Calculated properties

- InBP2 (R3m, no. 160): r²SCAN formation energy from the elements 0.07 eV per atom
- Cr2Te3 (R-3), +3.6% uniaxial strain along [0001]: HSE theoretical band gap 0.00 eV
- Sc3Ga2AlN6 (Cm), +1.6% biaxial strain in the (100) plane: GGA-PBE mean atomic volume 13.0 Å³/atom
- WSe2, ultrathin sheet, at the lattice parameters of WS2: GGA-PBEsol E_vac − E_CBM 3.56 eV